Calculated properties

compound, space group, system, functional, remark, electron-wind coefficient K = Z*_wind ρ for current along the jump (negative for a push along the electron flow) [micro-ohm cm]
gold, Fm-3m, "impurity-diffusion jump of one palladium atom into a neighboring gold vacancy, jump vector (0, 0.5, 0.5) in fractional coordinates, jump length 2.92 Å", RPBE + a wind-force scattering model, the same calculation in r2SCAN missed its lab check, -68
ruthenium, P6_3/mmc, "impurity-diffusion jump of one rhodium atom into a neighboring ruthenium vacancy, jump vector (0.33, 0.67, 0.5) in fractional coordinates, jump length 2.64 Å", RPBE + a wind-force scattering model, the same calculation in r2SCAN missed its lab check; its sign is often wrong in transition metals, 57
aluminum, Fm-3m, "impurity-diffusion jump of one manganese atom into a neighboring aluminum vacancy, jump vector (0, 0.5, 0.5) in fractional coordinates, jump length 2.83 Å", PBEsol + a wind-force scattering model, the same calculation in r2SCAN missed its lab check; the functionals differ widely, -375
iridium, Fm-3m, "impurity-diffusion jump of one platinum atom into a neighboring iridium vacancy, jump vector (0, 0.5, 0.5) in fractional coordinates, jump length 2.72 Å", RPBE + a wind-force scattering model, the same calculation in r2SCAN missed its lab check; the calculated sign isn't robust; its sign is often wrong in transition metals, -1
copper, Fm-3m, "impurity-diffusion jump of one rhodium atom into a neighboring copper vacancy, jump vector (0, 0.5, 0.5) in fractional coordinates, jump length 2.53 Å", r2SCAN + a wind-force scattering model, this method missed its lab check, -347